First-principles data

Calculations on BaHg2Ga3 [P6/mmm] with PBEsol yield an electronic DOS in a window of about ±0.4 eV centered on the Fermi energy of 0.406 states/eV per atom.

With LDA, we obtain for a neutral native Ga interstitial (Ga_i) in tetragonal GaBAs2 [I-42d, #122] (64 atoms per supercell, pure elements as reference) (remark: doubtful: it includes the strain energy of another functional's geometry) an E_form of 3.89 eV.

With HSE06, we obtain for a neutral Y antisite on the Sc site (YSc) (site 3 of 4) in rhombohedral GaSc2YN4 [R3m, #160] (48 atoms per supercell, pure elements as reference) an E_form of 0.64 eV.

With PBEsol, we obtain for the (0001) surface of CaIrO3 [R-3] (14.5 Å film) a surface energy σ of 0.67 J/m2.